Formula, Case, Method, Remark, ¹³⁹La isotropic hyperfine coupling constant [MHz], Anisotropic HF constant b of ¹³⁹La (defined by A∥ = a + 2b) [MHz]
hexagonal La2O3, "V_O–Zr_La complex, charge -2, spin 3/2, on the O site with 4 La at a mean 2.39 Å, about C3v symmetry, nucleus: La with 6 O at 2.39 to 2.99 Å, with the most spin, mean of 3 alike", HSE06, "hardly checked against measurements for such a metal; the orbital term is left out, and may be large; the isotropic part lacks core polarization", 65.2, 5.72